When a top Ga atom (originally bonded to 3 O) carrying 2 tfac (the surface has 2 H on its O atoms; tfac = trifluoroacetylacetonate) on pristine β-Ga2O3(010) (cell area 1.37 nm²) is calculated with r²SCAN+rVV10 (remark: crowded by its periodic images; the surface is metastable, as it has a lower form), the Bader net atomic charge (NAC) of Ga is 2.06 e, the net Bader charge of all ligands is -1.38 e, the displacement of the Ga atom away from the surface is 1.86 Å, the shortest bond length between the Ga atom and the surface is 1.90 Å and the number of surface atoms still bonded to the Ga atom is 2.
We ran r²SCAN+rVV10 on the added Ga atom (originally bonded to 6 F) carrying 2 CH3 (the surface has 2 F fewer) on GaF3(01-12) plus one GaF3 unit (cell area 2.01 nm²) (remark: a state may be metastable) and found that its Bader net atomic charge (NAC) of Ga is 1.52 e, its net Bader charge of all ligands is -0.66 e, its displacement of the Ga atom away from the surface is 0.98 Å, its shortest bond length between the Ga atom and the surface is 1.97 Å and its number of surface atoms still bonded to the Ga atom is 2.